Computed values

formula	case	functional	remark	transition level above valence band of amorphous InGa3Zn2O8 (+1/0) [eV]
N_O point defect close to the interface of amorphous HfO2 on amorphous InGa3Zn2O8	distance to interface 1 = 0.1 Å, in a-InGa3Zn2O8, nearest neighbors 2 × Hf, 1 × In	HISS	one site in one model; a metastable level in HSE06; the glass itself may hold the carrier; includes a wider rearrangement of the stack; not converged with the cell's size; its depth differs with its charge; the same calculation in HSE06 missed its lab check	3.43